an isolated pair of neutral Ag and Te atoms, lowest electronic state found, relative to the separate atoms | scalar-relativistic MP2 (remark: not checked against measurements) | potential energy of interaction with the atoms 1.5 Å apart: 28.22 eV | potential energy of interaction with the atoms 1.6 Å apart: 17.31 eV | potential energy of interaction with the atoms 1.8 Å apart: 5.569 eV | potential energy of interaction with the atoms 2 Å apart: 0.611 eV | potential energy of interaction with the atoms 2.2 Å apart: -1.357 eV | potential energy of interaction with the atoms 2.4 Å apart: -1.977 eV
pair of neutral B and Tc atoms in vacuum, lowest-energy state found, with respect to the isolated atoms | scalar-relativistic CCSD(T) (remark: not checked against measurements) | potential energy of interaction with the atoms 0.125 Å apart: 9917.2 eV | potential energy of interaction with the atoms 0.15 Å apart: 7167.4 eV | potential energy of interaction with the atoms 0.2 Å apart: 4205.8 eV | potential energy of interaction with the atoms 0.25 Å apart: 2723.7 eV | potential energy of interaction with the atoms 0.3 Å apart: 1817.8 eV | potential energy of interaction with the atoms 0.35 Å apart: 1240.5 eV